DFT results

Co (P63/mmc), step along [1-210] (that of faces tilted towards (10-10)) on the (10-11) surface, unreconstructed, terrace ending in a close pair of planes, one layer high, from the vicinal (20-21) surface with terraces 8.0 Å wide, second lowest-energy edge termination in PBEsol, whose least coordinated atom is Co with 6 neighbours | LDA on rescaled PBEsol geometries (remark: such dipoles came out smaller than the few measured ones) | step dipole moment per repeat unit (positive when it reduces the work function): 0.204 D